[HSE] monoclinic Ga2O3, calcium substitutional on gallium (Ca_{Ga}), on Ga bonded to 6 O at 2.00 Å on average, magnetization 2 μB per cell at charge +1 and 1 μB per cell at charge 0, not the lowest-energy form at charge 0: configuration-coordinate difference ΔQ between the q = +1 and q = 0 equilibrium geometries = 2.66 amu^½ Å, ΔR_max between charge states +1 and 0 = 0.21 Å
[r2SCAN + Landauer transport] the (30-32)[1-210] symmetric tilt grain boundary in hcp Hf (remark: this method missed its lab check): specific resistance (resistance × area) = 2.81 fΩ m², mean electron reflectance = 59.1 %, G/A (Landauer) = 0.2107 ×10¹⁵ S/m²
[r2SCAN with half a core hole] indium zinc oxide (amorphous, 1 In per 1 Zn), O atom (neighbours Zn at 2.05 Å (which has 4 O), In at 2.12 Å (6 O), In at 2.15 Å (5 O), In at 2.31 Å (7 O)), pristine structure from quench run 7, 1 eV line broadening, absolute energy scale set by the measured peak of ZnO (remark: not checked against measurements; a learned potential made the glass): cross section at the 1st of 4 maxima in the O K-edge NEXAFS spectrum = 0.98 Mb, peak absorption cross section at the oxygen K edge (2nd peak out of 4) = 0.86 Mb, O K-edge absorption cross section at the 3rd of 4 peaks = 0.86 Mb, O K-edge XAS peak cross-section (peak 4 of 4) = 0.42 Mb
[PBE0-D3(BJ)//ωB97X-D3(BJ)] the gas-phase protolysis RhH(CO)4 + CH3CH2OH → Rh(CH3CH2O)(CO)4 + H2 (remark: the same calculation in ωB97M-V missed its lab check on transition metals' reaction enthalpies): H(products) − H(reactants) at 298 K = 108.4 kJ/mol
[rev-vdW-DF2] the reaction Ni(Cp)* → Ni* + (Cp)* on Al-terminated NiAl(100) (remark: this method missed its lab check; a much lower path may exist; the saddle is mainly another motion than the bond's breaking): activation energy from the adsorbed reactant = 1.02 eV
[RPBE//r2SCAN+rVV10] 4H-SiC(000-1), with one H on each top C atom, etch step (*Si)3CH + OH(g) → (*Si)3C• + H2O(g) (OH• taking H), 0.98 nm² cell (remark: not checked against measurements; on the hexagonally stacked one of this polytype's two terraces): energy change of reaction, separated reactants to products after desorption = -0.97 eV, ΔE from separated reactants to adsorbed products, prior to desorption = -1.05 eV, product desorption energy = 0.08 eV
[r²SCAN] BAs (space group F-43m), stretched along [100] with all other stress components relaxed to a constant 8 GPa hydrostatic pressure, stress and strain in excess of their hydrostatic values: lateral strain ε_lat normal to the plane containing the load axis and [010] at 30% longitudinal tensile strain = -2.6 %, lateral strain ε_lat normal to the plane containing the load axis and [010] at 32.5% longitudinal tensile strain = -3.0 %, lateral strain ε_lat normal to the plane containing the load axis and [010] at 35% longitudinal tensile strain = -3.5 %, lateral strain ε_lat normal to the plane containing the load axis and [010] at 37.5% longitudinal tensile strain = -4.4 %
[r2SCAN+rVV10] Cd single atom + V_S(top) in free-standing 1T-SnS2 monolayer, initial adsorption site, atom arriving from below (remark: the spin state depends on the k-mesh): local magnetic moment on the Cd atom from Hirshfeld partitioning = 0.00 μB, total spin moment M_tot = 0.0 μB
[r2SCAN with HSE06 band edges] wurtzite BeO, cadmium substitutional on beryllium (Cd_{Be}) (remark: a charge may not be stable; the host's gap may be too narrow): trap level Et − Ev (−/0) = 8.10 eV, trap depth Ec − Et (−/0) = 1.47 eV, trap level Et − Ev (2−/−) = 8.25 eV, trap depth Ec − Et (2−/−) = 1.31 eV
[r2SCAN+rVV10//rev-vdW-DF2] decomposition of Al(C2H5)2(Cp)* into Al(C2H5)(Cp)* and C2H5* on Al/Ir-terminated IrAl(110) (remark: the same calculation in rev-vdW-DF2 missed its lab check; an adsorbate's ring lies on the surface, and has nearly left its metal): activation energy from the adsorbed reactant = 0.45 eV
[r2SCAN ΔSCF on r2SCAN+rVV10 geometries] hydroxylated monoclinic ZrO2(-111), with 4.5 bridging OH per nm², N atom (bonded to 2 C and Hf; one of 2 alike) of intact adsorbed Hf(NMe2)4, coverage 0.75 per nm² (remark: not checked against measurements; a bond of the surface opens): N 1s BE shift from N attached to 2 C and one Hf in TDMAHf vapor = -0.77 eV, N 1s core-level shift in the initial-state approximation, referenced to N bonded to 2 C and Hf in gas-phase Hf[N(CH3)2]4 = 0.15 eV, N 1s final-state shift referenced to N bonded to 2 C and Hf in gaseous TDMAHf = -0.92 eV
[PBEsol + harmonic transition-state theory on rescaled r2SCAN geometries and vibrations] Ni3Al (space group Pm-3m), migration of the sulfur interstitial (remark: not checked against measurements; run without spin, though r2SCAN would give the crystal moments; most of the impurity would be trapped at vacancies, so a measured diffusivity would be lower): log10 of the diffusion coefficient in m²/s at 100 °C = -30.5, log10 of the diffusion coefficient in m²/s at 400 °C = -19.2, log10 of the diffusion coefficient in m²/s at 800 °C = -13.9, activation energy for diffusion from the Arrhenius slope at 400 °C = 1.88 eV, log10 of the diffusion pre-exponential factor D0 (m²/s) at 400 °C = -5.1
[r²SCAN] non-crystalline In2O3, In atom (bonded to 5 O and 1 H; to 5 O without the defect; 1.90 Å from the defect) at an O vacancy holding one H (charge +1; as H on metal; the missing O was bonded to 4 In; nearest metals In at 1.9 Å, In at 2.2 Å, In at 2.2 Å, In at 2.7 Å and In at 3.4 Å) (remark: such values missed their lab check, which had only other elements; a learned potential made the glass): ¹¹⁵In quadrupolar coupling constant C_Q = -171 MHz, quadrupole asymmetry parameter η = 0.59
[finite-field PBEsol] (2×1) phase of H-covered Ge(001), those unreacted Ge-H bonds that were held in place (14 per cell) around the step H* + H* → H2(g) (with both atoms from the first of two neighbouring top atoms that aren't dimerised (GeH-H and GeH-H); each site atom also has an outer H), supercell cross-section 2.6 nm² (remark: not checked against measurements; the product may have lower forms; each bond is taken as a local mode): total integrated IR intensity of their stretching bands after the step (out-of-plane polarization) = 332 km/mol
[r2SCAN ΔSCF on r2SCAN+rVV10 geometries] amorphous HfO2 with 6.7 OH per nm², Hf atom (in C7H12HfNO; bonded to N, O and 5 C, and to 2 O of the surface) of the adsorbed product of the step O-Hf(C5H5)(NMe2)2* + H2O → O-Hf(C5H5)(NMe2)(OH)* + HNMe2 (earlier: HfCp(NMe2)3 binds at O-H and loses NMe2 as HNMe2), coverage 0.84 per nm² (remark: its lab check passed, but had no case like this; one small patch, and a learned potential made the glass; its calibration, in a metal, may not carry over; the product may have lower forms; less sure for a transition metal in a compound): Hf 4f7/2 core ionization energy (relative to the vacuum level of the surface with no adsorbate, calibrated using one experimental peak) = 20.40 eV
[r²SCAN] Sb_Si at the coincidence-site interface between C54 TiSi2(001) and TiN(111) terminated by Ti, 1.38 nm² per solute atom, 7:19 coincidence of surface unit cells, 4.2° in-plane rotation, strain in TiN of -3.1% and -3.6%, a-axis shortest and c-axis longest (remark: this method missed its lab check; an idealized interface, with no sites tried inside the TiN; may not be fully relaxed; the host has moments that may be an artifact; the interface was relaxed in a higher electronic state; the conductor would break within itself first): Rice-Wang change in cleavage work per impurity atom (negative when embrittling), impurity left on the TiN side of the cleaved interface = -2.03 eV, shift in the work of separation per unit interface area due to segregation, for cleavage leaving the solute on TiN = -0.24 J/m²
[r²SCAN] amorphous In-Ga oxide (In:Ga = 1:2), Ga atom (bonded to 5 O; 3.80 Å from the defect) at an O vacancy (charge +2; the missing O was bonded to 3 Ga; nearest metals Ga at 1.9 Å, Ga at 2.2 Å, Ga at 2.6 Å, In at 2.8 Å and Ga at 3.1 Å) (remark: such values missed their lab check; a learned potential made the glass; includes a lasting rearrangement of the glass): C_Q (e²qQ/h) of ⁷¹Ga = -9.0 MHz, quadrupole asymmetry parameter η = 0.22
[r²SCAN] indium gallium oxide (amorphous, 3 In per 1 Ga), Ga atom (bonded to 6 O at 1.93 to 2.15 Å), pristine structure from quench run 5 (remark: such values missed their lab check; a learned potential made the glass): C_Q (e²qQ/h) of ⁷¹Ga = 9.8 MHz, quadrupole asymmetry parameter η = 0.34
[r2SCAN+rVV10] α-cristobalite SiO2(101) surface with 4.9 single silanol groups per nm², band of the Si-O stretch of OH bonded to Hf and Si (mixed with the bend of OH bonded to Si; motion of the slab's own bonds; 2 modes per cell) at the reacting site after the step O-HfCl3* + H2 → O-HfHCl2* + HCl (earlier: HfCl4 binds at O-H and loses Cl as HCl), supercell cross-section 1.6 nm² (remark: such values missed their lab check in r2SCAN+rVV10; the product may have lower forms; less sure, as it couples to atoms that were held): ω_harm (intensity-weighted mean) = 851 cm^-1
[rev-vdW-DF2] the reaction MoH2Cp2* → MoH2(cyclo[CCHCHCHCH])(Cp)* + H* on Si-terminated tetragonal MoSi2(112) precovered with 6.1 Cl per nm², 1.65 nm² cell (remark: the surface itself rearranges; the layer rearranges into a higher form than its reference, and a lower one may exist; the search may have missed a lower arrangement of the layer; may include a further rebuilding of the surface): length of the breaking C-H bond in the transition state = 1.64 Å, ν_imag of the transition state (magnitude, slab frozen) = 675 cm^-1, Bader charge on the adsorbate in the transition state (net) = -0.62 e, zero-point vibrational energy correction to the forward reaction barrier = -0.23 eV
[HSE06 ΔSCF on r2SCAN geometries] zinc-blende ZnS (space group F-43m), lead substitutional on zinc (Pb_{Zn}), charge +2, atom: S with 3 Zn at 2.42 Å and 1 Pb at 2.52 Å, 2.5 Å from the defect (remark: such values missed their lab check, which had only other elements): S 2p core-level shift relative to the perfect crystal = 1.34 eV
[r²SCAN] diamond cubic Si, indium on a lattice site neighboring platinum on a lattice site (In_{Si}–Pt_{Si}), net spin moment: 0 μB for charge +1, 1 μB for charge 0: configuration-coordinate difference ΔQ between the q = +1 and q = 0 equilibrium geometries = 2.63 amu^½ Å, ΔR_max between charge states +1 and 0 = 0.14 Å
[DD-RSH-CAM] MgZn3Se4 (space group P-43m), W on Zn's site, an ordered alloy (remark: spin-orbit coupling matters here, and is left out; less sure for a partly filled d or f shell): trap level Et − Ev (+/2+) = 1.50 eV, trap depth Ec − Et (+/2+) = 1.87 eV, trap level Et − Ev (0/+) = 2.21 eV, trap depth Ec − Et (0/+) = 1.16 eV, trap level Et − Ev (−/0) = 3.18 eV, trap depth Ec − Et (−/0) = 0.20 eV
[ωB97M-V/SMD//B3LYP-D4 with 12 explicit outer waters] aqueous [Pb(C3H2O4)2(H2O)]²⁻, seesaw, singlet, ligand bound by 3 carboxyl O; ligand, in any protonation state: malonate: intrinsic atomic orbital charge summed over the explicit outer waters = -0.68 e
[r2SCAN ΔSCF on r2SCAN+rVV10 geometries] clean hexagonal La2O3(0001), F atom (bonded to Mo; one of 3 alike) of intact adsorbed MoF6, at a coverage of 0.83/nm² (remark: not checked against measurements; partly dissociated, with a bond stretched by over 18%; at best metastable, as a reacted form is lower; a bond of the surface opens): F 1s CLS in the initial-state approximation, relative to F bonded to Mo in isolated MoF6 molecules = -2.46 eV
[LAK with a full core hole on r2SCAN geometries] non-crystalline InGaZnO4 formed by cooling at 270 kelvin per picosecond, O atom (neighbours Ga at 1.92 Å (which has 4 O), Zn at 2.16 Å (4 O), In at 2.16 Å (6 O), In at 2.23 Å (5 O); 1.53 Å from the defect) at an O vacancy (charge +2; the missing O was bonded to 1 In and 2 Ga; nearest metals Ga at 2.0 Å, In at 2.1 Å, In at 2.8 Å, Ga at 3.0 Å and Ga at 3.1 Å) (remark: such values missed their lab check; a learned potential made the glass): defect-induced shift of the same atom's O K-edge onset = 0.09 eV, change in oxygen K-edge X-ray absorption centroid energy from that of the same atom without the defect = -0.44 eV
[r2SCAN-D4//ωB97X-D3(BJ)] prereaction complex for the ligand exchange Sn(C2H5)Cl3(g) + Zn(C2H5)2(g) → Sn(C2H5)2Cl2(g) + Zn(C2H5)Cl(g), spin-zero state (remark: not checked against measurements): enthalpy minus the summed enthalpies of the isolated reactants, all at 298 K = -23.2 kJ/mol
[HISS] missing O atom with N added, near the boundary of amorphous SiO2 on amorphous InGaZnO4 (model 2), z = 1.2 Å into amorphous InGaZnO4, with z = 0 at interface 1 (remark: one site in one model; the defect moves or rebonds away from this site; a nearby site is lower; a lower state of another sort isn't counted; a lower structure may be missing; includes a wider rearrangement of the stack; an unsure charge correction; not checked against measurements): binding energy Eb referenced to an isolated N atom, positive for a bound state, for the Fermi level at the valence band maximum of amorphous InGaZnO4 = 8.69 eV
[r2SCAN+rVV10 with HSE06 band edges + a hydrogenic model with r2SCAN's band mass] rhombohedral Bi2Te3 (space group R-3m), Zn on Bi's site, in the growth that favours it most, with chemical potentials relative to the elements of -1.07 eV for Zn and -0.67 eV for Bi (remark: not checked against measurements): defect formation energy at the valence band maximum (q = 0) = 0.99 eV
[HISS] an O vacancy near the interface of amorphous HfO2 on amorphous SiO2, 0.8 Å into the amorphous SiO2 from interface 1 (remark: one site in one model; a metastable level in HSE06; a nearby site is lower; a lower state of another sort isn't counted; the same calculation in HSE06 missed its lab check): +2/+1 trap level above the valence band edge of amorphous HfO2 = 2.98 eV
[r²SCAN] HfZrO4 (space group Pc), fluorine substitutional on oxygen neighboring a hydrogen interstitial (F_{O}–H_{i}), O site, 1 Hf + 2 Zr neighbours at a mean 2.11 Å, net moment 1 μB at charge +1 and 0 μB at charge 0, metastable form at charge 0 (remark: one charge is never the lowest (negative U); from an extrapolated curve; such barriers missed their lab check, and real ones can be far lower): classical activation energy for electron capture at charge +1, from the CC diagram = 0.24 eV, ΔEb for e⁻ capture (Marcus), initial charge state +1 = 0.22 eV
[binary-encounter-Bethe (BEB) theory on G0W0 levels//ωB97X-D3(BJ)] gaseous Ir(C5Me5)(C2H4), name: (ethylene)(pentamethylcyclopentadienyl)iridium (remark: not checked against measurements): kiz (Maxwellian, Te = 2 eV) = 3e-15 m³/s, kiz (Maxwellian, Te = 3 eV) = 1.6e-14 m³/s, kiz (Maxwellian, Te = 5 eV) = 7.8e-14 m³/s, kiz (Maxwellian, Te = 10 eV) = 3.4e-13 m³/s